α-cristobalite-type SiO2(101) with a surface chlorine concentration of 4.9 × 10¹⁸ atoms m⁻², O atom (bonded to Si and Cl of the surface) of reacted atomic O (turned into ClO (with Cl from the slab, on Si)), coverage 0.61 per nm² / r2SCAN ΔSCF on r2SCAN+rVV10 geometries (remark: its lab check passed, but had no case like this; other products may be lower; less sure, as electrons probably drifted into a level that the hole pulls down) / binding energy Eb of the oxygen 1s level with respect to the vacuum level of the surface without adsorbates (calibrated to one measured line): 539.34 eV / EB(O 1s) − EB(substrate O 1s): 0.89 eV / ΔBE_final(O 1s) vs. substrate peak: -0.18 eV
gaseous Fe(thd)2, thd: 2,2,6,6-tetramethyl-3,5-heptanedionato / ωB97M-V//PBE0-D3(BJ) / ground-state spin multiplicity (2S+1): 5
monoclinic HfO2 in P2_1/c, no. 14, W-on-Hf substitution (WHf), charge 0, spin 1, about C1 symmetry, nucleus: Hf with 7 O at 2.04 to 2.25 Å, 3.41 Å from the atom with the most spin, mean of 2 alike / DD-PBE0 on HSE06 geometries (remark: hardly checked against measurements for such a metal; the isotropic part lacks core polarization) / ¹⁷⁷Hf isotropic hyperfine parameter a_iso: 8.61 MHz / b(¹⁷⁷Hf) in A∥ = a + 2b: 0.28 MHz
the gas-phase reaction Ru(C2Me2)(CO)4 → Ru(C2Me2)(CO)3 + CO, C2Me2: 2-butyne / CCSD(T)//PBE0-D3(BJ) / bond dissociation energy at 298 K (as an enthalpy): 87.9 kJ/mol
clean (001) face of TiSi2 in the C54 structure, N atom (bonded to 2 C and Hf, and to Ti of the surface; one of 2 alike) of intact adsorbed HfCp(NMe2)3, coverage 0.64 per nm² / PBEsol ΔSCF on r2SCAN+rVV10 geometries (remark: not checked against measurements; the thin slab distorts; the surface is metastable, as it has a lower form; partly dissociated, with a bond stretched by over 18%) / N 1s binding energy shift with respect to N bound to 2 C and one Hf in gaseous CpHf(NMe2)3 after addition of the adsorbate-free surface's work function: -0.72 eV
bare Mo(110) versus dried amorphous SiO2, with strained, exposed Si and 1.4 free OH per nm², initial uptake of MoO2Cl2 after the inhibitor aniline (100 Pa; a layer with a one-molecule gap in each cell wherever it stays), precursor at 10 Pa / transition-state theory on r2SCAN+rVV10 (no better than guessing on published processes) (remark: this method missed its lab check on sticking probabilities; first steps on ideal surfaces, not a film's selectivity; one patch of a glass that a learned potential made; the limits are for a further step that takes 1 s or no time; the slab has a lower form; this approach missed its lab check on selectivity; uptake on Mo(110) may be too high; uptake on dried SiO2 is rough) / lower limit of log10 of the uptake rate on Mo(110) over that on dried SiO2 (250 °C): 0.0 / upper limit of log10 of the uptake rate on Mo(110) over that on dried SiO2 (250 °C): 1.2
cleavage of the Si–N bond of the silicon nitride cluster model SiF3-N(SiH3)2 by H3PO4 in aqueous solution, 3 further explicit waters, etchant at 1 mol/L, associative path / ωB97M-V/C-PCM//B3LYP-D4 (remark: this method missed its lab check) / relative Gibbs energy of the post-reaction complex (25 °C, separated reactants as zero): -10.6 kJ/mol
CsCl-type NiAl Σ3 (112)[1-10] symmetric tilt boundary with Co replacing Al, 4.98 solute atoms per nm² / LDA + Landauer transport (remark: the same calculation in r2SCAN missed its lab check on pure metals' clean boundaries; the solute changed the boundary's structure; the functionals differ widely on the added resistance; what a magnetic solute adds depends strongly on the functional; the functionals differ on the solute's moment; may not be converged; its magnetic state is unsure) / additional specific resistance due to the solute: 0.457 fΩ m² / ASR (area-specific resistance): 0.731 fΩ m² / mean electron reflection probability: 43.4 % / area-normalized Landauer conductance: 0.5946 ×10¹⁵ S/m²
otherwise H-saturated Si(001)(2×1), reaction BH3(g) → BH2* + H* (dissociative adsorption) at the two atoms of one dimer (bare Si and bare Si), 2.36 nm² cell / r2SCAN+rVV10 / r(B-Si), bond formed, in the product geometry: 1.94 Å / r(H-Si), bond formed, in the product geometry: 1.50 Å
amorphous In-Ga-Zn oxide (In:Ga:Zn = 10:1:1), O atom (bonded to 3 In; 3.29 Å from the defect) at an O vacancy (charge +2; the missing O was bonded to 4 In; nearest metals In at 2.1 Å, In at 2.3 Å, In at 2.7 Å, In at 2.9 Å and In at 3.2 Å) / r²SCAN (remark: such values missed their lab check; a learned potential made the glass) / electric quadrupole coupling constant C_Q of the O-17 nucleus: 4.26 MHz / asymmetry parameter of the nuclear quadrupole interaction: 0.74
reactant complex of the gas-phase reaction Hf(CH3O)(MeCp)2(CH3) + Si(OH)(NH2)3 → Hf(OSi(NH2)3)(MeCp)2(CH3) + CH3OH, singlet; second reactant: a molecular model of a silanol on nitride; surface modeled: silicon nitride / PW6B95-D3(BJ)//ωB97X-D3(BJ) (remark: not checked against measurements) / enthalpy relative to the separated reactants at 298 K: -39.4 kJ/mol
gaseous WCl5(NH2), name: amidopentachlorotungsten / ωB97M-V//ωB97X-D3(BJ) (remark: not checked against measurements; far from the other functionals) / vertical first electron affinity: 3.75 eV / electron affinity (adiabatic): 4.04 eV / vertical photodetachment energy of the anion: 4.23 eV
anatase TiO2 supercell of 8 formula units with 1 Er substituting for Ti and 1 F for O, lowest arrangement found, stress-free, space group Cmm2, the ideal anatase cell's axes a ≤ b, single domain at 0 K and fixed strain / r2SCAN+rVV10 with PBEsol's Born charges and ε∞ (remark: this method missed its lab check; functionals disagree on whether it's polar; the cell is polar, so this may be a frozen ferroelectric's response) / differential permittivity along b averaged over fields from −1 to +1 MV/cm: 114 / field-induced polarization along b at 1 MV/cm: 9.97 μC/cm² / ESD at 1 MV/cm along b: 4.04 J/cm³
La,Al-codoped polar orthorhombic (Pca2_1) Hf0.5Zr0.5O2 with La on 3.12% and Al on 3.12% of the cation sites and compensating vacancies on 1.56% of the O sites, stress-free, one quasi-random Hf15Zr15LaAlO63 cell, single domain, axis 1 the long one and 3 along the polarization as counted from fluorite / LDA (remark: not checked against measurements) / C11: 373 GPa / C22: 355 GPa / C33: 341 GPa / C23: 112 GPa / C13: 111 GPa / C12: 147 GPa
bixbyite In2O3 in Ia-3, Ag on In's site, charge +2, on the In site with 6 O at 2.18 Å / r²SCAN (remark: such values missed their lab check, which had only other elements) / In 3d core-electron binding energy shift ΔCEBE referenced to defect-free bulk (initial-state model, mean of 6 atoms at a distance of 3.4 Å from the defect centre): 0.75 eV / In 3d core-electron binding energy shift ΔCEBE referenced to defect-free bulk (initial-state model, mean of 3 atoms at a distance of 3.9 Å from the defect centre): 0.71 eV
gas-phase reaction CH3CH2CH2CH3 → 2 C2H5 / optB88-vdW//PBE0-D3(BJ) / reaction enthalpy ΔrH at T = 298 K: 347.7 kJ/mol
Au5Sr in P6/mmm, no. 191 / RPBE (remark: not checked against measurements) / (ρ₀λ)_a, constant mean free path: 16.4 ×10⁻¹⁶ Ω m² / resistivity–mean free path product for transport along c, constant-λ approximation: 8.99 ×10⁻¹⁶ Ω m² / directionally averaged resistivity–mean free path product, constant-λ approximation: 12.9 ×10⁻¹⁶ Ω m²
CsCl-type ZnRh / rev-vdW-DF2 / minimum Rh-Rh distance: 3.003 Å / nearest Rh–Zn separation: 2.601 Å / minimum Zn-Zn distance: 3.003 Å
gaseous SMe, name: methanethiyl radical / ωB97M-V//ωB97X-D3(BJ) / AIE: 9.20 eV / electron affinity (adiabatic): 1.80 eV
the gas-phase reaction MoCp2H2 + NH3 → MoCpH2(NH2) + CpH / r2SCAN-D4//PBE0-D3(BJ) (remark: not checked against measurements; a ground state's spin is unsure) / reaction enthalpy ΔHr at T = 298 K: 206.4 kJ/mol
reaction TaBr5(g) + SiH3N(CH3)2(g) → Ta(N(CH3)2)Br4(g) + SiH3Br(g) (ligand exchange) / transition-state theory with Eckart tunneling on ωB97M-V//ωB97X-D3(BJ) (remark: not checked against measurements) / log10(k∞/cm³ molecule⁻¹ s⁻¹) at 100 °C: -19.2 / log10(k∞/cm³ molecule⁻¹ s⁻¹) at 200 °C: -18.6 / log10(k∞/cm³ molecule⁻¹ s⁻¹) at 300 °C: -18.2 / log10(k∞/cm³ molecule⁻¹ s⁻¹) at 400 °C: -17.9
amorphous In-Zn oxide (In:Zn = 2:1), O atom (bonded to 3 In and 1 Zn; 2.73 Å from the defect) at an O vacancy holding one H (charge -1; as H on metal; the missing O was bonded to 3 In and 1 Zn; nearest metals Zn at 1.8 Å, In at 1.8 Å, In at 2.2 Å, Zn at 2.9 Å and In at 3.2 Å) / r²SCAN (remark: such values missed their lab check; a learned potential made the glass; it may ionize in a larger cell; metals trap two of the electrons, and in HSE06 such forms are almost never as stable as charge +1) / electric quadrupole coupling constant C_Q of the O-17 nucleus: -2.24 MHz / asymmetry parameter of the nuclear quadrupole interaction: 0.32
GeH4 adsorbed on the bare (111) facet of Cu, coverage 1.14 per nm², reacted: split into GeH3 (on Cu) and H (on Cu), 1 Ge-H bond opened / vdW-DF2 (remark: the same calculation in r2SCAN+rVV10 missed its lab check; other products may be lower) / energy of reactive adsorption from the gas phase, negative for exothermic adsorption: -0.06 eV
gas-phase reaction CoH(PF3)4 → CoH(PF3)3 + PF3 / rev-vdW-DF2//PBE0-D3(BJ) (remark: the same calculation in ωB97M-V missed its lab check) / reaction enthalpy ΔrH at T = 298 K: 177.9 kJ/mol